HSE run on interstitial H in amorphous In-Si oxide (In:Si = 5:1) (remark: a learned potential made the glass; not checked against measurements; only 6 of 18 sites gave a value; in r2SCAN it would probably ionise first at some sites; a larger cell would probably lower r2SCAN's barrier at some sites) finished: std. dev. over sites of the lowest single-hop barrier, H from metal to hydroxyl, charge -1 = 0.42 eV
HSE run on wurtzite GaN, Cl_i defect, charge state +1 (remark: rough, as a distortion around the defect is nearly unstable) finished: radial force constant of the shortest Cl–N pair = 23.9 eV/Å², radial force constant of the shortest Cl–Ga pair = 10.8 eV/Å², radial Cl–Ga force constant kr (2nd closest neighbouring Ga atom) = 6.6 eV/Å², radial Cl–N force constant kr (2nd closest neighbouring N atom) = 4.0 eV/Å²
PBEsol on HSE06 geometries run on polar orthorhombic HfO2 [Pca2_1], (Ta_Hf + Sr_Hf) complex, charge -2, spin 1/2, about C1 symmetry, nucleus: Ta with 7 O at 1.90 to 2.30 Å, part of the defect and with the most spin (remark: transition-metal guests' couplings missed their lab check; the electron may be partly the host's own; the orbital term is left out, and may be large; the isotropic part lacks core polarization) finished: tantalum-181 axial hyperfine constant (A∥ − a)/2 = -67.0 MHz
r²SCAN+rVV10//rev-vdW-DF2 run on reaction AlCpI2* → AlCpI* + I* on Al-terminated NiAl(100) (remark: this method puts whole depositions too far uphill; an adsorbate's ring lies on the surface, and has nearly left its metal) finished: reaction energy with each species adsorbed separately = -0.51 eV
r²SCAN run on cubic AlNb3 [Pm-3n], freestanding nanowire (growth direction [110], diameter 0.46 nm), longitudinal transport at 300 K, one 7-atom Al2Nb5 unit per period (remark: not checked against measurements; magnetic here, unlike the bulk, perhaps spuriously; gapped, so only thermal carriers conduct and the value is very unsure) finished: conductance in the ballistic limit = 0.0151 G₀, area-specific ballistic conductance G_bal/A = 0.0070 ×10¹⁵ S/m², bulk-normalized ballistic conductance per area = 0.0069, conductivity relative to bulk at the same constant relaxation time = 0.0033
r²SCAN run on amorphous 1:4:1 indium-gallium-zinc oxide, O atom (bonded to 3 Ga; 3.66 Å from the defect) at an O vacancy (charge 0; the missing O was bonded to 2 Ga and 1 Zn; nearest metals Ga at 1.5 Å, Ga at 1.6 Å, Zn at 2.7 Å, Ga at 3.0 Å and Ga at 3.5 Å) (remark: not checked against measurements; a learned potential made the glass; with the core hole its sign may differ) finished: initial-state O 1s core-level binding energy shift relative to the O average in the defect-free film = -0.12 eV, initial-state ΔBE(O 1s) vs. the same atom without the defect = 0.15 eV
HSE06 on r²SCAN+rVV10 geometries run on (Be, O)-codoped rock-salt Al0.75Sc0.25N with 8.33% of the cations replaced by Be and 8.33% of the anions by O, no applied stress, one SQS realization with cell contents Al32Sc12Be4N44O4 (remark: not checked against measurements) finished: highest occupied level relative to that of the wurtzite phase, aligned at the anions = 0.93 eV, ΔCBM vs. wurtzite, anion alignment = -0.69 eV
RPBE-D3//r²SCAN+rVV10 run on MeOH adsorbed on α-quartz SiO2(0001) with 9.7 F per nm², molecular adsorbate, areal density 0.70 nm⁻² (remark: not checked against measurements) finished: adsorption energy, defined as E(adsorbate/surface) − E(surface) − E(free adsorbate) = -0.22 eV
HSE06 on r²SCAN geometries run on amorphous gallium zinc oxide with an atomic Ga:Zn ratio of 5:1, Ga atom (bonded to 4 O; 2.68 Å from the defect) at interstitial H (charge +1; as a hydroxyl; nearest metals Ga at 2.5 Å, Ga at 2.6 Å, Ga at 2.6 Å, Ga at 2.7 Å and Ga at 3.3 Å) (remark: such values missed their lab check; a learned potential made the glass; includes a lasting rearrangement of the glass) finished: ⁷¹Ga NMR quadrupolar coupling parameter C_Q = 20.1 MHz
r²SCAN ΔSCF on r²SCAN+rVV10 geometries run on β-Si3N4(0001) with 6.0 OH and 6.0 NH per nm², C atom (in C12H33N4Zr; bonded to 3 H and C; C-C 1.53 Å; one of 3 alike) of reacted Zr(NEtMe)4 (turned into C12H33N4Zr (with H from the slab, on O)), coverage 0.67 per nm² (remark: not checked against measurements; the surface is metastable, as it has a lower form; other products may be lower) finished: C 1s core-level shift (CLS) relative to C bonded to 3 H and C in gas-phase Zr(NEtMe)4 = -0.07 eV, initial-state part of the C 1s shift (relative to C bonded to 3 H and C in gaseous Zr(NEtMe)4) = 0.62 eV, final-state (screening) part of the C 1s shift (relative to C bonded to 3 H and C in gaseous Zr(NEtMe)4) = -0.69 eV
r²SCAN with semicore states run on amorphous In-Ga oxide (In:Ga = 3:1), In atom (bonded to 5 O at 2.10 to 2.19 Å), defect-free, quenched sample 6 (remark: such values missed their lab check, which had only other elements; a learned potential made the glass) finished: ¹¹⁵In NMR quadrupolar coupling parameter C_Q = 298 MHz
HSE run on Si2CN4 [Aea2], Cr on C's site (remark: this method missed its lab check on levels) finished: full width at half maximum of the emission band at room temperature for hole capture at charge -1 = 0.73 eV
r²SCAN+rVV10 run on amorphous MgSiO3 network, one Kr atom, at one cell's bottleneck, in a ring of 3 Mg, 6 Si and 9 O atoms, centred 1.11 Å from the nearest atom of the undisturbed glass, closest contact Kr to O 2.61 Å (remark: not checked against measurements; a learned potential made the glass; bonds of the glass change; a lower path may be missing) finished: Ea for permeation (highest transition state on the easiest route through the glass vs. the free gas) = 4.29 eV, energy barrier for diffusion along the easiest path through the glass (highest point minus lowest-energy site) = 3.18 eV, ZPE-corrected minus uncorrected permeation barrier = 0.02 eV
HSE run on rutile GeO2 [P4_2/mnm], (V_O + Si_Ge) complex, charge +1, spin 1/2, about C2v symmetry, nucleus: O with 3 Ge at 1.88 to 1.90 Å, 1.9 Å from the atom with the most spin, mean of 4 alike (remark: this charge is never the stable one) finished: smallest-magnitude principal value of the ¹⁷O hyperfine tensor = -42.5 MHz, intermediate-magnitude principal value of the ¹⁷O hyperfine tensor = -42.8 MHz, ¹⁷O HFC principal value Aii (greatest in magnitude) = -58.3 MHz, core spin-polarisation contribution to A_iso(¹⁷O) = 3.33 MHz
HSE run on diamond cubic Si [Fd-3m], (Pt_Si + Al_Si) complex, most favourable atomic arrangement for each defect charge finished: relaxation volume ΔV_rel of the 0 charge state = 3.3 Å³, minimum dE_f/dε over defect orientations for biaxial tensile strain in the (001) plane, charge state 0 = -65 meV/%, (dE_f/dε_∥)_max over orientations, (001) biaxial strain, tension positive, q = 0 = -6 meV/%, dE_f/dε for uniaxial stress ∥ [110] (ε > 0 in tension, q = 0, min. over orientations) = -84 meV/%, strain derivative of the defect formation energy for uniaxial stress along [110] (tensile strain positive), charge state 0, maximum over defect orientations = 23 meV/%
G0W0@ωB97X-D3(BJ)//ωB97X-D3(BJ) run on gaseous CF3OCF=CF2, name: perfluoro(methyl vinyl ether) (remark: not checked against measurements) finished: binding energy of occupied level 10, counted from the highest, with levels of like energy grouped = 20.1 eV, binding energy of occupied level 11, counted from the highest, with levels of like energy grouped = 20.9 eV, binding energy of occupied level 12, counted from the highest, with levels of like energy grouped = 21.6 eV, binding energy of occupied level 13, counted from the highest, with levels of like energy grouped = 22.8 eV, binding energy of occupied level 14, counted from the highest, with levels of like energy grouped = 24.6 eV, binding energy of occupied level 15, counted from the highest, with levels of like energy grouped = 26.7 eV
harmonic transition-state theory on optB88-vdW//rev-vdW-DF2 run on dissociation of adsorbed IrCl(CO)3 into adsorbed Ir(CO)3 and Cl on CH3-precovered Al/Ir-terminated IrAl(110) (5.9 CH3/nm²), in-plane cell area 1.02 nm² (remark: the same calculation in rev-vdW-DF2 missed its lab check on clean surfaces' barriers; the saddle has no imaginary mode on a rigid slab; may be too fast, as any rise to the separated fragments isn't counted) finished: decadic logarithm of the forward rate coefficient in s⁻¹ at 200 °C = 9.4, decadic logarithm of the forward rate coefficient in s⁻¹ at 300 °C = 9.9, decadic logarithm of the forward rate coefficient in s⁻¹ at 400 °C = 10.3, decadic logarithm of the reactive sticking coefficient at 300 °C in the absence of blocking by the layer = 0.0
r²SCAN run on NbOFCl monolayer, NbOI2 structure type, alternately Cl- and F-bridged, dimerized across Cl, in a form with the cell's two metals shifted opposite ways, on the polar form's lattice (remark: not checked against measurements) finished: relative energy (polar phase set to zero) = -5.97 meV per 8-atom cell
r²SCAN molecular dynamics run on adsorbate-free Cu(111), one impact of a neutral 25 eV Kr atom, θi = 0° from the normal, aim point 0.1 Å off the topmost Cu, impact parameter b = 0.10 Å (top Cu) and 1.36 Å (Cu, 2.1 Å deep), T_slab = 0 K, depth = 0 at the topmost host atom, positive downward (remark: one trajectory, not a mean) finished: potential energy change ΔV at 78 fs along the trajectory = 10.94 eV, potential energy change ΔV at 121.3 fs along the trajectory = 15.08 eV, potential energy change ΔV at 206.9 fs along the trajectory = 11.39 eV, potential energy change ΔV at 331.8 fs along the trajectory = 5.47 eV, potential energy change ΔV at 459 fs along the trajectory = 6.50 eV, potential energy change ΔV at 542.7 fs along the trajectory = 5.81 eV
r²SCAN with semicore states run on amorphous indium zinc oxide with an atomic In:Zn ratio of 1:1, In atom (bonded to 5 O at 2.07 to 2.42 Å), quenched sample no. 7, free of defects (remark: such values missed their lab check, which had only other elements; a learned potential made the glass) finished: ¹¹⁵In NMR quadrupolar coupling parameter C_Q = -201 MHz
HSE06 ΔSCF on r²SCAN+rVV10 geometries run on bare β-Ga2O3(010), B atom (in BCl2; bonded to 2 Cl, and to 2 O of the surface) of reacted BCl3 (split into BCl2 (on Ga and O) and Cl (on Ga)), coverage 0.73 per nm² (remark: its lab check passed, but had no case like this; the surface is metastable, as it has a lower form; other products may be lower) finished: BE(B 1s) relative to E_vac of the surface prior to adsorption (single-line experimental calibration) = 199.28 eV
HSE run on near-interface P vacancy, HfO2 on In-terminated (001) InP, 2.0 Å into the InP from interface 2, the lower cation-terminated (001) face of InP against HfO2, at a site bonded to 4 In (remark: one site in one model) finished: net spin magnetic moment in charge state -1 = 0.00 μ_B, shortest In-In distance across the vacancy in charge state -1 = 3.02 Å
PBEsol + non-self-consistent spin-orbit coupling on rescaled r²SCAN geometries run on orthorhombic HfSi2 [Cmcm], suspended (010)-oriented film, 3.16 nm in thickness,, 21-atomic-layer slab, both surfaces Si-terminated, unrelaxed spacing of 2.10 Å to the subsurface Hf layer, T = 300 K, transport along [100] (remark: not checked against measurements) finished: ballistic conductance per unit width = 13.9 G₀/nm, area-specific ballistic conductance G_bal/A = 0.343 ×10¹⁵ S/m², bulk-normalized ballistic conductance per area = 0.930, conductivity relative to bulk at the same constant relaxation time = 0.797
B3LYP-D4/C-PCM run on first transition state for Si-N bond cleavage in the silicon nitride cluster model SiF3-NHSi(NH2)3 by HF in water, 3 further explicit waters, etchant at 1 mol/L, associative path; at this point: Si-F forms finished: distance between the central Si and the leaving N = 1.675 Å, imaginary frequency (absolute value) = 73 cm-1, forming Si–F bond distance = 2.788 Å, angle between the incoming and leaving groups at the reaction center = 83 degrees
optB88-vdW//rev-vdW-DF2 run on reaction 17/8 Mo5Si3(s) + Mo(PF3)6(g) → 15/8 Mo3Si(s) + 6 MoP(s) + 9/2 SiF4(g) (remark: this method missed its lab check, putting depositions too far uphill) finished: ΔE_rxn (electronic) = -16.50 eV, reaction free energy ΔG(T = 200 °C, pi = 1 bar for each gas) = -18.85 eV, reaction free energy ΔG(T = 300 °C, pi = 1 bar for each gas) = -19.29 eV, reaction free energy ΔG(T = 400 °C, pi = 1 bar for each gas) = -19.72 eV
r²SCAN on HSE06 geometries run on 3C-SiC, Sc_Si defect, 3C polytype, charge 0, spin 1/2, about C3v symmetry, nucleus: C with 4 Si at 1.88 to 1.89 Å, 2.82 Å from the atom with the most spin, mean of 3 alike finished: spin density integrated over the atom's Voronoi cell = 0.059 electrons
r²SCAN+rVV10 run on SiMe3(NMe2) adsorbed on AlN(10-10), with one NH2 on each top Al and one H on each top N, molecular adsorbate, areal density 1.08 nm⁻² finished: distortion energy of the surface on adsorption = 0.01 eV, deformation energy of the adsorbate = 0.01 eV, adsorbate-surface interaction energy relative to the deformed fragments = -0.61 eV, ΔEc,nl on adsorption (nonlocal dispersion term) = -0.38 eV
r²SCAN+rVV10 run on Hf0.5Zr0.5O2:(Sc,W) in the polar Pca2₁ phase, on 12.5% and 6.25% of cation sites respectively, zero stress, single Hf13Zr13Sc4W2O64 SQS, homogeneous polarization switching via Pbcm, O ions crossing the cation planes (remark: this method missed its lab check; real films switch at far lower fields) finished: intrinsic Ec from the steepest slope of the path (forward) = 16.7 MV/cm, intrinsic coercive field from max. dE/dP along the path, backward switching = 16.5 MV/cm
r²SCAN run on zinc-blende GaP, K_i defect (remark: this charge state isn't settled) finished: nearest-neighbour distance dNN of K (neighbour: P), charge -1 = 2.68 Å
r²SCAN run on amorphous InGaZnO4 quenched at 270 K/ps, In atom (neighbours O at 2.06, 2.08, 2.12, 2.22, 2.41 and 2.44 Å; nearest metal Zn at 2.99 Å; 5.47 Å from the defect) at an O vacancy holding one H (charge 0; as H on metal; the missing O was bonded to 1 In, 1 Ga and 1 Zn; nearest metals Ga at 1.3 Å, Zn at 2.2 Å, In at 2.3 Å, In at 3.1 Å and Ga at 3.5 Å) (remark: a learned potential made the glass; it may ionize in a larger cell; this form is never the stable one in HSE06) finished: spin-up minus spin-down s-electron count in the atomic PAW sphere = 0.002 electrons, p component of the local spin magnetization in the PAW sphere = 0.000 electrons, local d spin magnetization in the PAW sphere = 0.000 electrons
r²SCAN+rVV10 + harmonic transition-state theory run on an O vacancy near the interface of amorphous SiO2 on monolayer MoS2, 8.0 Å into the amorphous SiO2 from interface 1, total charge 0, reaction: Si-Si + H2O → Si-OH + H-Si (remark: one path at one site in one model; may include a change elsewhere in the stack; only H's modes are counted, with one too many at the saddle; no tunnelling; not checked against measurements) finished: forward H/D kinetic isotope effect at 125 °C = 1.6, forward H/D kinetic isotope effect at 400 °C = 1.3, reverse-rate isotope ratio, H over D, at T = 125 °C = 0.9, reverse-rate isotope ratio, H over D, at T = 400 °C = 0.9
r²SCAN+rVV10//rev-vdW-DF2 run on solid Al2(C4H11OSi)2(CH2SiMe3)4 (C4H11OSi has SMILES C[Si](C)(C)C[O-], CH2SiMe3 has SMILES C[Si](C)(C)[CH2-]), molecular crystal, space group P-1, 2 formula units per primitive cell, hypothetical packing copied from the Ga analogue (remark: the same calculation in rev-vdW-DF2 missed its lab check on differences between like compounds; melting and decomposition are ignored) finished: vapour pressure at 25 °C expressed as log₁₀(p/Pa) = -7.4, vapour pressure at 150 °C expressed as log₁₀(p/Pa) = 0.8, vapour pressure at 200 °C expressed as log₁₀(p/Pa) = 2.8, vapour pressure at 250 °C expressed as log₁₀(p/Pa) = 4.5, temperature for a sublimation pressure of 1 Torr = 455 K